First-principles data

Compound, Space group, System, Functional, Substitution energy [eV]
triclinic ordered Si0.5Ge1.5N2O, P1, "selenium replacing nitrogen (Se(N)) (site 2 of 4), substituted fraction x = 1/12", GGA-PBE, 3.4